Crystal & Space group & Theory & Remark & Result \\
\hline
Mn2ZrSnO6 & R3 & r2SCAN+U & - & formation energy -2.52 eV atom⁻¹ \\
Mg₂Pd₃Sn₂ & R3m & r2SCAN & metallic, and in good metals electrons carry most of the heat & Wiedemann–Franz estimate of κe at T = 300 K 58 W/m-K; bulk modulus divided by modulus of rigidity 2.78; vl 4.42 km s⁻¹; shear-wave speed cs 2.18 km s⁻¹; average sound velocity 2.45 km s⁻¹; Debye temperature θD 276 K; minimum lattice contribution to the thermal conductivity 0.70 W/m-K \\
Mg₂AlB₆ & Pbam & r2SCAN & - & real part of the dielectric function at 633 nm -0.02; Im(ε) at 633 nm 8.8 \\
RbTl2NbBr8 & P2/m & r2SCAN+rVV10 & - & me* at 10° from c 1.2 m0; electron effective mass at 10° from the normal to the bc plane 2.3 m0; me* along b 7.8 m0 \\
Au₂Ge₂Bi & I4/mmm & r2SCAN & - & average volume per atom 21.3 Å^3/atom \\
Zr2Cr3Si4 & P21/c & r2SCAN & - & Zr 4d electron count per atom (filled states) 3.3; EF-referenced center of mass of the occupied Zr 4d partial DOS -2.78 eV; Cr 3d electron count per atom (filled states) 5.3; EF-referenced center of mass of the occupied Cr 3d partial DOS -2.06 eV; Si 3p electron count per atom (filled states) 2.9; EF-referenced center of mass of the occupied Si 3p partial DOS -3.79 eV \\
CaZrZn & I4/mmm & r2SCAN & - & formation energy -0.11 eV atom⁻¹ \\
Rb₂TbYS₄ & P2/m & r2SCAN+rVV10 & - & energy spacing of the two uppermost valence bands 0.00 eV \\
cobalt(III) sulfide & R-3 & r2SCAN & - & dNN(Co–S) 2.24 Å \\
Y₂CuSi & Amm2 & r2SCAN & - & absorption cross section per unit volume of a small sphere in water from 400 to 700 nm 21 μm²/μm³; absorption cross section per unit volume of a small sphere in water from 700 to 1350 nm 6.8 μm²/μm³ \\
SrMn₃(P₂O₇)₂ & P2₁/c & r2SCAN+U & - & d ln M/d ln V 0.03; bulk modulus 87.2 GPa \\
HfTaRu2 & Fm-3m & r2SCAN & - & average volume per atom 16.2 Å^3/atom \\